r2SCAN+U run on Mo7(PO4)6 [P-1], neutral V_Mo center finished: change of the net moment by a vacancy = 4 μB